Simulation summary

B$_2$MgRh$_2$ (Fddd)
functional: r²SCAN
interband ε$_2$ averaged over 800–2500 nm: 26

AuPd$_6$Sb$_2$ (C2/m)
functional: r²SCAN
interband ε$_2$ averaged over 800–2500 nm: 35

Pt$_5$RuZr$_2$ (Pbam)
functional: r²SCAN
interband ε$_2$ averaged over 800–2500 nm: 27

Sc4RhPt3 (P4/mmm)
functional: r²SCAN
interband ε$_2$ averaged over 800–2500 nm: 12

Ag$_7$F$_2$S$_2$ (C2/m)
functional: r²SCAN
interband ε$_2$ averaged over 800–2500 nm: 2.3

Pd$_4$Pt$_5$Zn$_2$ (C2/m)
functional: r²SCAN
interband ε$_2$ averaged over 800–2500 nm: 64

MgO$_6$PdRh$_2$ (Cmmm)
functional: r²SCAN
interband ε$_2$ averaged over 800–2500 nm: 7.5

Ba$_3$Cu$_2$Ge$_4$ (C2/m)
functional: r²SCAN
interband ε$_2$ averaged over 800–2500 nm: 18

Au$_8$Mg$_2$Ni (Immm)
functional: r²SCAN
interband ε$_2$ averaged over 800–2500 nm: 50

Ni4SiB (Pnma)
functional: r²SCAN
interband ε$_2$ averaged over 800–2500 nm: 27

Ag$_2$Se$_3$Te (Immm)
functional: r²SCAN
interband ε$_2$ averaged over 800–2500 nm: 32

Au$_2$SiY (Pnma)
functional: r²SCAN
interband ε$_2$ averaged over 800–2500 nm: 22

IrTc$_3$ (P6$_3$/mmc)
functional: r²SCAN
interband ε$_2$ averaged over 800–2500 nm: 55

La3Zn2Ga (P4/mmm)
functional: r²SCAN
interband ε$_2$ averaged over 800–2500 nm: 33

CdCuDy (P$\bar{6}$2m)
functional: r²SCAN
interband ε$_2$ averaged over 800–2500 nm: 35

Mn$_3$SiW$_2$ (P6$_3$/mmc)
functional: r²SCAN
interband ε$_2$ averaged over 800–2500 nm: 56

IrNTa$_3$ (Cmcm)
functional: r²SCAN
interband ε$_2$ averaged over 800–2500 nm: 45

Al$_7$La$_2$Zn (P$\bar{4}$m2)
functional: r²SCAN
interband ε$_2$ averaged over 800–2500 nm: 40

Ho2OsGe2 (C2/m)
functional: r²SCAN
interband ε$_2$ averaged over 800–2500 nm: 23

C$_3$Ga$_2$Zr$_5$ (R$\bar{3}$m)
functional: r²SCAN
interband ε$_2$ averaged over 800–2500 nm: 22

Ni3Sn4 (R-3m)
functional: r²SCAN
interband ε$_2$ averaged over 800–2500 nm: 25

GaNiRhZr (I$\bar{4}$m2)
functional: r²SCAN
interband ε$_2$ averaged over 800–2500 nm: 28

Sc4In (I4/m)
functional: r²SCAN
interband ε$_2$ averaged over 800–2500 nm: 34

B$_3$MoSc (Cmcm)
functional: r²SCAN
interband ε$_2$ averaged over 800–2500 nm: 36